Formula	Symmetry	System	Method	Result
Na4WSe4S	P212121	no spin	r2SCAN	ρ 3.81 g/cm³; cohesion energy 3.45 eV per atom
bismuth manganese oxide (BiMn3O6)	P-1	-	r2SCAN	stabilization energy of the most stable spin configuration found, collinear or not, relative to the trial's own configuration 1.9 meV per magnetic atom; energy gain of noncollinear order at fixed geometry 0.0 meV per magnetic atom; energy gain of noncollinear order over the lowest collinear state 1.9 meV per magnetic atom; energy gain of the most stable spin configuration, collinear or otherwise, over ferromagnetic alignment 62 meV per magnetic atom
nickel iron ruthenium oxide (Ni2FeRuO6)	R3	-	r2SCAN+U	shear elastic modulus 83 GPa; Young's modulus (Y) 219 GPa
Cu2BeGeSe4	Pmn21	-	r2SCAN+rVV10	cell volume per atom 20 A^3/atom
zinc tin telluride (Zn2SnTe4)	Pmn21	-	r2SCAN+rVV10	net spin moment 0.0 Bohr magnetons per atom
tantalum tungsten telluride (TaWTe5)	C2/m	no spin	r2SCAN+rVV10	cell volume per atom 27 A^3/atom
potassium technetium oxide (KTc4O8)	C2/m	-	r2SCAN	K0 150 GPa
lutetium indium phosphide (Lu2In3P5)	P3m1	-	r2SCAN+rVV10	enthalpy of formation -0.9 eV per atom
Ti3NbGe2	Pmc21	-	r2SCAN	maximum on-site magnetic moment 0.67 μB; μ_0M_s 0.21 T; absolute value of the spin polarization at EF 5 %; energy of the lowest non-ferromagnetic order relative to the ferromagnetic state 8 meV per magnetic atom
iron molybdenum oxide (Fe2MoO6)	P-1	-	r2SCAN+U	shear elastic modulus 28 GPa; Young's modulus (Y) 71 GPa
ScMg3TiSb4	Pmn21	-	r2SCAN+rVV10	maximum on-site magnetic moment 1.07 μB; μ_0M_s 0.06 T; absolute value of the spin polarization at EF 72 %; energy of the lowest non-ferromagnetic order relative to the ferromagnetic state 9 meV per magnetic atom
In2SiSe5	Pc	-	r2SCAN+rVV10	ρ 4.83 g/cm³; energy above the convex hull of competing phases 8 meV/atom; cohesion energy 3.55 eV per atom